Calculated properties

DFT-r2SCAN predicts that interstitial O near the interface of amorphous HfO2 on amorphous Al2O3 (4.9 Å into the amorphous Al2O3 from interface 1, bonded to 2 Al + 1 O at charge 0, bonded to 3 Al at charge -2) (remark: one site in one model; the defect moves or rebonds away from this site; not converged with the cell's size; its depth differs with its charge; the same calculation in HSE06 missed its lab check) has a transition level above valence band of amorphous HfO2 (0/-2) of 1.29 eV. HISS predicts that an O vacancy with 2 N in place of 2 O beside it near the interface of amorphous HfO2 on amorphous SiO2 (at a depth of 0.3 Å in amorphous HfO2 from interface 1) (remark: one site in one model; a metastable level in HSE06; involves a charge at which two N have bonded as N2 or its anion; a nearby site is lower; a lower state of another sort isn't counted; includes a wider rearrangement of the stack; its depth differs with its charge; the same calculation in HSE06 missed its lab check) has a transition level above valence band of amorphous HfO2 (+3/+2) of 1.97 eV.